Computed values

Crystal, Case, Functional, Remark, Result
α-cristobalite SiO2(101) with 4.9 single silanols per nm², "etch step (*O)3SiH + HF(g) + H2O(g) → (*O)3SiF + H2(g) + H2O(g) (HF replacing H, with H2O as the proton's relay), 1.63 nm² cell", RPBE//r2SCAN+rVV10, not checked against measurements, co-adsorption energy of the two reactant molecules (negative if bound) -0.80 eV; reaction energy from separated reactants to separated products -1.23 eV; E(adsorbed products) − E(separated reactants) -1.55 eV; total desorption energy of the two gaseous products 0.33 eV
Si(110) with a single hydrogen atom chemisorbed on each first-layer silicon atom, "etch step (*Si)(*SiH)2Si(OH) + H2O(g) + NH3(g) → (*Si)(*SiH)Si(OH)2 + *SiH2 + NH3(g) (H2O breaking the Si-Si chain bond, with NH3 as the proton's relay), 1.25 nm² surface cell", RPBE//r2SCAN+rVV10, not checked against measurements, co-adsorption energy of the two reactant molecules (negative if bound) -0.43 eV; reaction energy from separated reactants to separated products 0.98 eV; energy of the separated products relative to the separated reactants for the best site found 0.83 eV; E(adsorbed products) − E(separated reactants) 0.70 eV; E_des of the gaseous product 0.28 eV
amorphous Si3N4 with 4.3 NH2 and 4.3 NH per nm², "etch step (*N)3SiF + HF(g) + H2O(g) → (*N)2SiF2 + *NH + H2O(g) (HF breaking the Si-N back bond, with H2O as the proton's relay), at a site where one Si atom starts bonded to F at 1.59, N at 1.73, N at 1.76, N at 1.78 Å, 1.16 nm² cell", ωB97M-V//r2SCAN+rVV10, "not checked against measurements; one patch of a glass that a learned potential made; one site of one small amorphous model; the surface is metastable, as it has a lower form", "co-adsorption energy of both molecules before reaction (negative if bound) -1.37 eV; lowest reaction energy found among the sites, separated reactants to separated products -2.03 eV"
"Ge(100)-(2×1), with one Cl on each dimer atom", "etch step (*Ge)2(*GeCl)GeCl + H2O(g) + H2O(g) → (*Ge)2(*GeCl)Ge(OH) + HCl(g) + H2O(g) (H2O replacing Cl, with a second H2O as the proton's relay), 1.28 nm² cell", r2SCAN+rVV10, not checked against measurements, co-adsorption energy of the two reactant molecules (negative if bound) -1.12 eV; reaction energy from separated reactants to separated products 0.54 eV; E(adsorbed products) − E(separated reactants) -0.32 eV; total desorption energy of the two gaseous products 0.86 eV